First-principles data

[MACE-MPA-0 (machine-learned potential)] B₃P₂As (space group P3m1, No. 156): energy of formation = -0.3 eV/atom
[LDA] InTe (space group P63/mmc), -0.8% uniaxial strain along [11-20] (remark: without LO-TO splitting): top optical phonon = 215 cm-1